crystal, system, theory, remark, result
atomic Cl adsorbed on Al-terminated θ-CuAl2(001) precovered with 8.2 Cl per nm², 1.46 nm² cell, RPBE//rev-vdW-DF2, the same calculation in rev-vdW-DF2 missed its lab check on clean surfaces; the surface itself rearranges, adsorption energy E_ads (negative = bound) -2.55 eV; weakening of adsorption relative to the clean surface (positive if weaker) 1.03 eV
product adduct of the vapor-phase abstraction step AlH(CH3)2 + O → Al(CH3)2 + OH, triplet, r²SCAN-D4//ωB97X-D3(BJ), not checked against measurements, enthalpy at 298 K with respect to the infinitely separated reactants -317.1 kJ mol⁻¹
amorphous In-Ga-Zn oxide (In:Ga:Zn = 10:1:1), "In atom (with a share of the trapped electrons; neighbours O at 2.08, 2.11 and 2.17 Å; nearest metal In at 2.69 Å; 2.64 Å from the defect) at an O vacancy holding one H (charge -1; as H on metal; the missing O was bonded to 3 In; nearest metals In at 2.1 Å, In at 2.2 Å, In at 2.3 Å, In at 2.6 Å and In at 3.6 Å)", HSE06 on r²SCAN geometries, "such values missed their lab check, which had only other elements; a learned potential made the glass; it may ionize in a larger cell; metals trap two of the electrons, and in HSE06 such forms are almost never as stable as charge +1", ¹¹⁵In NMR quadrupolar coupling parameter C_Q 102 MHz; quadrupolar asymmetry 0.46
gaseous InHEt2, -, PBE0-D3(BJ), -, In-H bond length (central atom to ligand) 1.742 Å; In-C bond length (central atom to ligand) 2.172 Å; IAO charge on the central In 0.80 e; net Bader charge on the In center 1.16 e
wurtzite Al0.67Sc0.33N(0001) film sandwiched between Ta-terminated TaC(111) electrodes under short-circuit conditions, "8 cation planes thick, ordered alloy with zigzag chains of the rarer cation, rock-salt TaC strained to fit the film, abrupt single-domain model", RPBE on r²SCAN+rVV10 geometries, "the same calculation in r2SCAN+rVV10 missed its lab check; carriers spilled into the film in r2SCAN+rVV10, so barriers and fields reflect a pinned band edge, not the interface; includes any change in the interface's bonding", n-type SBH difference between polarization states (away from minus toward the electrode) 1.13 eV
the gas-phase ion-pair formation e⁻ + P(SH)2 → P(SH)⁺ + SH⁻ + e⁻, -, r²SCAN-D4//ωB97X-D3(BJ), not checked against measurements, minimum energy thermochemically required for the reaction at 0 K 8.91 eV
amorphous In-Ga-Zn oxide (In:Ga:Zn = 1:1:2), "Zn atom (neighbours O at 1.89, 1.98 and 1.98 Å; nearest metal Ga at 2.75 Å; 1.84 Å from the defect) at an O vacancy (charge +1; the missing O was bonded to 1 In, 1 Ga and 2 Zn; nearest metals Zn at 1.8 Å, Ga at 1.9 Å, In at 2.2 Å, Zn at 2.4 Å and In at 3.4 Å)", HSE06 on r²SCAN geometries, not checked against measurements; a learned potential made the glass; it may ionize in a larger cell; the isotropic part lacks core polarization; this form is never the stable one in HSE06, ⁶⁷Zn isotropic hyperfine parameter A_iso 56.6 MHz; principal ⁶⁷Zn HFCC (smallest in magnitude) 48.1 MHz; intermediate-magnitude principal value of the ⁶⁷Zn hyperfine tensor 52.1 MHz; principal value of A(⁶⁷Zn) with the largest magnitude 69.8 MHz
amorphous SiO2 with 4.1 OH per nm², "reaction O-H* + AlEt3 → O-AlEt2* + C2H6 (AlEt3 = triethylaluminium), 1.45 nm² cell", r²SCAN+rVV10, one patch of a glass that a learned potential made; the slab has a lower form, Bader partial charge on the reacting O atom in the transition-state structure -1.49 e; Bader partial charge on the reacting H atom in the transition-state structure 0.52 e; Bader partial charge on the reacting Al atom in the transition-state structure 2.40 e; Bader partial charge on the reacting C atom in the transition-state structure -0.64 e